First-principles data

| Formula | Space group | Case | Functional | Remark | Hole effective mass (harmonic mean over directions) [m0] |
|---|---|---|---|---|---|
| ScGe3O6H3 | R3m, #160 | external pressure of 1.5 GPa | GLLB-SC | - | 4.061 |
| tetragonal strontium hafnium oxide | I4/mcm, #140 | uniaxially strained by -0.75% along [110] | HSE06 | doubtful | 2.090 |